## CsLiFe2Cl6 (space group P1)
r²SCAN+U+rVV10 shifted to the HSE06 gap results
direct absorption edge (α = 1 μm⁻¹): 3.90 eV
calculated onset energy in excess of the band gap Eg: 0.20 eV
direct absorption edge (α = 10 μm⁻¹): 5.37 eV
589 nm absorption coefficient due to k-conserving transitions: 0.00 per μm
ideal PCE at 0.5 μm absorber thickness (direct transitions only): 0.2 %

## Cs3Ca2SnCl9 (space group No. 164)
r²SCAN+rVV10 shifted to the HSE06 gap results
direct absorption edge (α = 1 μm⁻¹): 4.88 eV
calculated onset energy in excess of the band gap Eg: 0.21 eV
direct absorption edge (α = 10 μm⁻¹): 4.95 eV
589 nm absorption coefficient due to k-conserving transitions: 0.00 per μm
ideal PCE at 0.5 μm absorber thickness (direct transitions only): 0.0 %

## Rb3Na3CrBr8 (space group No. 12)
r²SCAN+U+rVV10 shifted to the HSE06 gap results
direct absorption edge (α = 1 μm⁻¹): 3.05 eV
calculated onset energy in excess of the band gap Eg: 0.07 eV
direct absorption edge (α = 10 μm⁻¹): 6.40 eV
589 nm absorption coefficient due to k-conserving transitions: 0.00 per μm
ideal PCE at 0.5 μm absorber thickness (direct transitions only): 1.2 %

## GeIBr (space group No. 156)
r²SCAN+rVV10 shifted to the HSE06 gap results
direct absorption edge (α = 1 μm⁻¹): 3.00 eV
calculated onset energy in excess of the band gap Eg: 0.20 eV
direct absorption edge (α = 10 μm⁻¹): 3.22 eV
589 nm absorption coefficient due to k-conserving transitions: 0.00 per μm
ideal PCE at 0.5 μm absorber thickness (direct transitions only): 4.8 %

## ScInO3 (space group No. 62)
r²SCAN shifted to the HSE06 gap results
direct absorption edge (α = 1 μm⁻¹): 4.88 eV
calculated onset energy in excess of the band gap Eg: 0.43 eV
direct absorption edge (α = 10 μm⁻¹): 5.70 eV
589 nm absorption coefficient due to k-conserving transitions: 0.00 per μm
ideal PCE at 0.5 μm absorber thickness (direct transitions only): 0.0 %

## Sr2BiFeO5 (space group No. 36)
r²SCAN+U shifted to the HSE06 gap results
direct absorption edge (α = 1 μm⁻¹): 3.49 eV
calculated onset energy in excess of the band gap Eg: 0.07 eV
direct absorption edge (α = 10 μm⁻¹): 3.99 eV
589 nm absorption coefficient due to k-conserving transitions: 0.00 per μm
ideal PCE at 0.5 μm absorber thickness (direct transitions only): 1.3 %

## C6H6AgNO3S (space group No. 14)
r²SCAN+rVV10 shifted to the HSE06 gap results
direct absorption edge (α = 1 μm⁻¹): 4.46 eV
calculated onset energy in excess of the band gap Eg: 0.23 eV
direct absorption edge (α = 10 μm⁻¹): 4.57 eV
589 nm absorption coefficient due to k-conserving transitions: 0.00 per μm
ideal PCE at 0.5 μm absorber thickness (direct transitions only): 0.0 %

## Li2CoMnCl6 (space group R3)
r²SCAN+U shifted to the HSE06 gap results
direct absorption edge (α = 1 μm⁻¹): 4.09 eV
calculated onset energy in excess of the band gap Eg: 0.01 eV
direct absorption edge (α = 10 μm⁻¹): 4.74 eV
589 nm absorption coefficient due to k-conserving transitions: 0.00 per μm
ideal PCE at 0.5 μm absorber thickness (direct transitions only): 0.0 %

## BaSc(AsO4)2 (space group C2/m)
r²SCAN shifted to the HSE06 gap results
direct absorption edge (α = 1 μm⁻¹): 3.01 eV
calculated onset energy in excess of the band gap Eg: 0.45 eV
direct absorption edge (α = 10 μm⁻¹): 3.19 eV
589 nm absorption coefficient due to k-conserving transitions: 0.00 per μm
ideal PCE at 0.5 μm absorber thickness (direct transitions only): 4.2 %

## C10H17NO5S (space group No. 2)
r²SCAN+rVV10 shifted to the HSE06 gap results
direct absorption edge (α = 1 μm⁻¹): 6.49 eV
calculated onset energy in excess of the band gap Eg: 0.23 eV
direct absorption edge (α = 10 μm⁻¹): 7.27 eV
589 nm absorption coefficient due to k-conserving transitions: 0.00 per μm
ideal PCE at 0.5 μm absorber thickness (direct transitions only): 0.0 %

## C23H22O5 (space group No. 1)
r²SCAN+rVV10 shifted to the HSE06 gap results
direct absorption edge (α = 1 μm⁻¹): 3.42 eV
calculated onset energy in excess of the band gap Eg: 0.00 eV
direct absorption edge (α = 10 μm⁻¹): 3.46 eV
589 nm absorption coefficient due to k-conserving transitions: 0.00 per μm
ideal PCE at 0.5 μm absorber thickness (direct transitions only): 1.6 %

## C14H13CuN3OS (space group No. 2)
r²SCAN+rVV10 shifted to the HSE06 gap results
direct absorption edge (α = 1 μm⁻¹): 3.50 eV
calculated onset energy in excess of the band gap Eg: 0.57 eV
direct absorption edge (α = 10 μm⁻¹): 3.76 eV
589 nm absorption coefficient due to k-conserving transitions: 0.00 per μm
ideal PCE at 0.5 μm absorber thickness (direct transitions only): 1.8 %

## C10H3Cl6NO (space group No. 4)
r²SCAN+rVV10 shifted to the HSE06 gap results
direct absorption edge (α = 1 μm⁻¹): 4.28 eV
calculated onset energy in excess of the band gap Eg: 0.33 eV
direct absorption edge (α = 10 μm⁻¹): 4.65 eV
589 nm absorption coefficient due to k-conserving transitions: 0.00 per μm
ideal PCE at 0.5 μm absorber thickness (direct transitions only): 0.0 %

## rhombohedral PrOF
r²SCAN shifted to the HSE06 gap results
remark: 4f levels left out
direct absorption edge (α = 1 μm⁻¹): 5.95 eV
calculated onset energy in excess of the band gap Eg: 0.03 eV
direct absorption edge (α = 10 μm⁻¹): 6.89 eV
589 nm absorption coefficient due to k-conserving transitions: 0.00 per μm
ideal PCE at 0.5 μm absorber thickness (direct transitions only): 0.0 %

## CsRbK2I4 (space group P2/m)
r²SCAN shifted to the HSE06 gap + SOC results
direct absorption edge (α = 1 μm⁻¹): 4.65 eV
calculated onset energy in excess of the band gap Eg: 0.03 eV
direct absorption edge (α = 10 μm⁻¹): 5.46 eV
589 nm absorption coefficient due to k-conserving transitions: 0.00 per μm
ideal PCE at 0.5 μm absorber thickness (direct transitions only): 0.0 %

## Al(OH)2At·2H2O (space group No. 15)
r²SCAN+rVV10 shifted to the HSE06 gap results
direct absorption edge (α = 1 μm⁻¹): 4.64 eV
calculated onset energy in excess of the band gap Eg: 0.07 eV
direct absorption edge (α = 10 μm⁻¹): 5.33 eV
589 nm absorption coefficient due to k-conserving transitions: 0.00 per μm
ideal PCE at 0.5 μm absorber thickness (direct transitions only): 0.0 %

## C24H44N2O4 (space group P-1)
r²SCAN+rVV10 shifted to the HSE06 gap results
direct absorption edge (α = 1 μm⁻¹): 4.79 eV
calculated onset energy in excess of the band gap Eg: 0.02 eV
direct absorption edge (α = 10 μm⁻¹): 5.59 eV
589 nm absorption coefficient due to k-conserving transitions: 0.00 per μm
ideal PCE at 0.5 μm absorber thickness (direct transitions only): 0.0 %

## LiMnAlF6 (space group No. 163)
r²SCAN+U shifted to the HSE06 gap results
direct absorption edge (α = 1 μm⁻¹): 7.38 eV
calculated onset energy in excess of the band gap Eg: 0.59 eV
direct absorption edge (α = 10 μm⁻¹): 9.86 eV
589 nm absorption coefficient due to k-conserving transitions: 0.00 per μm
ideal PCE at 0.5 μm absorber thickness (direct transitions only): 0.0 %

## Tl3Mn2Br2Cl5 (space group No. 139)
r²SCAN+U+rVV10 shifted to the HSE06 gap results
direct absorption edge (α = 1 μm⁻¹): 4.57 eV
calculated onset energy in excess of the band gap Eg: 0.03 eV
direct absorption edge (α = 10 μm⁻¹): 4.85 eV
589 nm absorption coefficient due to k-conserving transitions: 0.00 per μm
ideal PCE at 0.5 μm absorber thickness (direct transitions only): 0.0 %

## CaMnMo2O8 (space group No. 119)
r²SCAN+U shifted to the HSE06 gap results
direct absorption edge (α = 1 μm⁻¹): 4.98 eV
calculated onset energy in excess of the band gap Eg: 0.40 eV
direct absorption edge (α = 10 μm⁻¹): 5.37 eV
589 nm absorption coefficient due to k-conserving transitions: 0.00 per μm
ideal PCE at 0.5 μm absorber thickness (direct transitions only): 0.0 %

## C12H15NO5S (space group No. 4)
r²SCAN+rVV10 shifted to the HSE06 gap results
direct absorption edge (α = 1 μm⁻¹): 5.44 eV
calculated onset energy in excess of the band gap Eg: 0.00 eV
direct absorption edge (α = 10 μm⁻¹): 5.68 eV
589 nm absorption coefficient due to k-conserving transitions: 0.00 per μm
ideal PCE at 0.5 μm absorber thickness (direct transitions only): 0.0 %

## Cs2Rb4Zn2O5 (space group No. 12)
r²SCAN shifted to the HSE06 gap results
direct absorption edge (α = 1 μm⁻¹): 3.12 eV
calculated onset energy in excess of the band gap Eg: 0.13 eV
direct absorption edge (α = 10 μm⁻¹): 4.66 eV
589 nm absorption coefficient due to k-conserving transitions: 0.00 per μm
ideal PCE at 0.5 μm absorber thickness (direct transitions only): 3.1 %

## C14H8N2O4 (space group No. 7)
r²SCAN+rVV10 shifted to the HSE06 gap results
direct absorption edge (α = 1 μm⁻¹): 3.24 eV
calculated onset energy in excess of the band gap Eg: 0.28 eV
direct absorption edge (α = 10 μm⁻¹): 3.95 eV
589 nm absorption coefficient due to k-conserving transitions: 0.00 per μm
ideal PCE at 0.5 μm absorber thickness (direct transitions only): 2.2 %

## KY(NH2)4 (space group No. 15)
r²SCAN shifted to the HSE06 gap results
direct absorption edge (α = 1 μm⁻¹): 4.36 eV
calculated onset energy in excess of the band gap Eg: 0.11 eV
direct absorption edge (α = 10 μm⁻¹): 5.67 eV
589 nm absorption coefficient due to k-conserving transitions: 0.00 per μm
ideal PCE at 0.5 μm absorber thickness (direct transitions only): 0.0 %